formula  functional  remark  phonon thermal conductivity at room temperature [W/(m·K)]
melt-quenched amorphous Co-Si-B (20 at.% Si and 12 at.% B, balance Co)  r2SCAN  a learned potential made the glass; some cells are partly ordered; this method failed its lab check  0.89